Calculated properties

compound & symmetry & system & method & remark & result \\
\hline
NaCa2IO6 & P21/c & Na-on-Ca antisite & r2SCAN with HSE06 band edges & further charges may be stable & number of singly occupied orbitals in the 0 charge state 1; number of singly occupied orbitals in the -1 charge state 0.00 \\
Ca3Al2N4 & C2/c & Al on N's site, site 8f at 0.12 0.32 0.02 & r2SCAN with HSE06 band edges & - & number of singly occupied orbitals in the +4 charge state 0.00; number of singly occupied orbitals in the +2 charge state 0.00; number of singly occupied orbitals in the +1 charge state 1; number of singly occupied orbitals in the 0 charge state 2; number of singly occupied orbitals in the -1 charge state 1; number of singly occupied orbitals in the -2 charge state 0.00 \\
scandium iodide (ScI3) & R-3 & substitutional Mg impurity at the Sc site & r2SCAN+rVV10 with HSE06 band edges & further charges may be stable & number of singly occupied orbitals in the 0 charge state 1; number of singly occupied orbitals in the -1 charge state 0.00 \\
La2SnS5 & Pbam & substitutional Mn impurity at the Sn site & r2SCAN with HSE06 band edges & further charges may be stable & number of singly occupied orbitals in the 0 charge state 3; number of singly occupied orbitals in the -1 charge state 4 \\
strontium yttrium oxide (SrY2O4) & Cmcm & Y vacancy & r2SCAN with HSE06 band edges & - & number of singly occupied orbitals in the +3 charge state 0.00; number of singly occupied orbitals in the +2 charge state 1; number of singly occupied orbitals in the 0 charge state 1; number of singly occupied orbitals in the -1 charge state 0.00; number of singly occupied orbitals in the -2 charge state 1; number of singly occupied orbitals in the -3 charge state 0.00 \\
Ge2ON2 & Cmc21 & substitutional Ni impurity at the Ge site & r2SCAN with HSE06 band edges & - & number of singly occupied orbitals in the +1 charge state 5; number of singly occupied orbitals in the 0 charge state 4; number of singly occupied orbitals in the -1 charge state 3; number of singly occupied orbitals in the -2 charge state 2 \\
K-phase YSiO2N & C2/c & substitutional Zr impurity at the Y site, reduced coordinates (0, 0.01, 0.25), position 4e & r2SCAN with HSE06 band edges & By its imaginary polar vibration the perfect crystal would distort at 0 K, and these numbers are for the undistorted form & number of singly occupied orbitals in the +1 charge state 0.00; number of singly occupied orbitals in the 0 charge state 1; number of singly occupied orbitals in the -1 charge state 0.00; number of singly occupied orbitals in the -3 charge state 0.00 \\
aragonite calcium carbonate & - & substitutional S impurity at the O site, 4c position, (x, y, z) = (0.1, 0.25, 0.58) & r2SCAN with HSE06 band edges & further charges may be stable & number of singly occupied orbitals in the +2 charge state 0.00; number of singly occupied orbitals in the +1 charge state 1; number of singly occupied orbitals in the 0 charge state 0.00 \\
YAG garnet & - & substitutional Cl impurity at the O site & r2SCAN with HSE06 band edges & further charges may be stable & number of singly occupied orbitals in the +1 charge state 0.00; number of singly occupied orbitals in the 0 charge state 1 \\
Sn(IO3)4 & P-1 & N on O's site, site 2i at 0.21 0.06 0.2 & r2SCAN+rVV10 with HSE06 band edges & - & number of singly occupied orbitals in the +3 charge state 0.00; number of singly occupied orbitals in the +2 charge state 1; number of singly occupied orbitals in the +1 charge state 0.00; number of singly occupied orbitals in the 0 charge state 1; number of singly occupied orbitals in the -1 charge state 0.00 \\
chalcopyrite cadmium germanium phosphide & - & P vacancy & r2SCAN with HSE06 band edges & - & number of singly occupied orbitals in the +1 charge state 0.00; number of singly occupied orbitals in the 0 charge state 1; number of singly occupied orbitals in the -1 charge state 0.00 \\
calcium orthostannate (Ca2SnO4) & Pbam & substitutional N impurity at the O site, Wyckoff position 4g (0.23, 0.05, 0) & r2SCAN with HSE06 band edges & - & number of singly occupied orbitals in the +3 charge state 0.00; number of singly occupied orbitals in the +2 charge state 1; number of singly occupied orbitals in the +1 charge state 0.00; number of singly occupied orbitals in the 0 charge state 1; number of singly occupied orbitals in the -1 charge state 0.00 \\
SrMg3SiN4 & I41/a & substitutional La impurity at the Sr site & r2SCAN with HSE06 band edges & further charges may be stable & number of singly occupied orbitals in the +1 charge state 0.00; number of singly occupied orbitals in the 0 charge state 1 \\
orthorhombic La2TiO5 & - & substitutional Mn impurity at the Ti site & r2SCAN with HSE06 band edges & further charges may be stable & number of singly occupied orbitals in the +1 charge state 2; number of singly occupied orbitals in the 0 charge state 3; number of singly occupied orbitals in the -1 charge state 4; number of singly occupied orbitals in the -2 charge state 5 \\
bismuth triborate (BiB3O6) & Pca21 & O vacancy, 4a site at (0.21, 0.31, 0.54) & r2SCAN with HSE06 band edges & - & number of singly occupied orbitals in the +2 charge state 0.00; number of singly occupied orbitals in the 0 charge state 0.00; number of singly occupied orbitals in the -1 charge state 1; number of singly occupied orbitals in the -2 charge state 0.00 \\
indium fluoride (InF3) & R-3c & H in an interstitial position & r2SCAN with HSE06 band edges & - & number of singly occupied orbitals in the +1 charge state 0.00; number of singly occupied orbitals in the 0 charge state 1; number of singly occupied orbitals in the -1 charge state 0.00 \\